Calculated properties

| formula | symmetry | case | method | remark | ²³Na isotropic hyperfine coupling constant [MHz] | b(²³Na) [A∥ = a + 2b] [MHz] |
|---|---|---|---|---|---|---|
| tetragonal TiSrO3 | I4/mcm | Sc–Na defect pair (Sc_Ti–Na_Sr), charge -1, spin 1/2, about C1 symmetry, nucleus: Na with 9 O at 2.52 to 2.89 Å, part of the defect, 2.74 Å from the atom with the most spin | HSE06 | this charge is never the stable one; some of the distortion may be the host's own; the isotropic part lacks core polarization | -4.52 | 0.72 |
| MgO | Fm-3m | N on O's site next to Na on Mg's site, charge +3, spin 1/2, about C1 symmetry, nucleus: Na with 5 O at 2.13 to 2.27 Å and 1 N at 2.31 Å, part of the defect, 2.31 Å from the atom with the most spin | r2SCAN on HSE06 geometries | the isotropic part lacks core polarization | -4.48 | 0.59 |